DFT results

1. structurally reorganized variant of NH₂- and NH-bearing amorphous Si₃N₄, one impact of a neutral 25 eV Ar atom, incident along the normal, on a line that passes 1.12 Å from N 4.2 Å below the top and 0.41 Å from Si 5.2 Å below the top, slab at 0 K: r2SCAN molecular dynamics (remark: not checked against measurements; the total energy wasn't well conserved; one trajectory, not a mean; a learned potential made the glass) kinetic energy of the scattered Ar 3.24 eV, E_out/Ein for reflected Ar 13.0 %
2. Si(100)-(2×1), with one Cl on each dimer atom, one impact of a neutral 50 eV Ar atom, incident at 55° from the normal, on a line that passes 1.76 Å from Cl 1.9 Å above the top and 0.50 Å from Cl 1.9 Å above the top, slab at 0 K: r2SCAN molecular dynamics (remark: not checked against measurements; one trajectory, not a mean) kinetic energy of the scattered Ar 7.57 eV, E_out/Ein for reflected Ar 15.1 %, angle between the outgoing direction of the reflected Ar and the surface normal 48 deg, angle through which the reflected Ar projectile is deflected from its original direction 79 deg